Compound & Space group & System & Method & Remark & Result \\
\hline
gaseous MoClBr & - & name: bromochloromolybdenum & ωB97X-D3(BJ) & - & Mo partial atomic charge (Hirshfeld) 0.48 e; Cl partial atomic charge (Hirshfeld) -0.25 e; Br partial atomic charge (Hirshfeld) -0.23 e; Hirshfeld spin density on Mo 3.75; Hirshfeld spin density on Cl 0.13; Hirshfeld spin density on Br 0.12 \\
tetragonal BaMg$_2$Ge$_2$ & I4/mmm & r2SCAN-optimized geometry & HSE06 + Boltzmann transport with a constant mean free path & not checked against measurements & orbital contribution to the transverse MR ratio (3-axis avg., B·λ = 100 T·nm) 3.5 %; orbital contribution to the transverse MR ratio (3-axis avg., B·λ = 1000 T·nm) 130 %; orbital LMR at B × MFP = 100 T nm (mean of three axes) 0.88 %; orbital LMR at B × MFP = 1000 T nm (mean of three axes) 6.9 % \\
oxygen-deficient Mg-doped rutile TiO$_2$ (1 Ti-site Mg and 1 O vacancy in 8 f.u.) & - & (001) film, biaxial strain η = -2%, minimum-energy configuration among those sampled, Cm space group, ideal rutile coordinates with a ≤ b, single domain, strain-clamped, at 0 K & DFT-PBEsol & the same calculation in r2SCAN+rVV10 missed its lab check; the cell is polar, so this may be a frozen ferroelectric's response; undoped rutile TiO2 comes out much too soft & out-of-plane ε$_r$ between E = −1 and +1 MV/cm 99.4; electric-field-induced polarisation at 1 MV/cm along the stiffer of the two film-normal directions 8.12 μC/cm²; out-of-plane W$_{st}$ at 1 MV/cm (stiffer field polarity) 3.84 J/cm³ \\
Cl on O's site in amorphous In-Ga-Zn oxide (In:Ga:Zn = 1:1:4) & - & at an O site originally bonded to Ga at 1.85 Å, Ga at 1.85 Å, Zn at 1.92 Å & DD-PBE0 & a learned potential made the glass; not checked against measurements; one site in one model; includes a lasting rearrangement of the glass & (−1/+1) charge transition level below the CBM -0.32 eV \\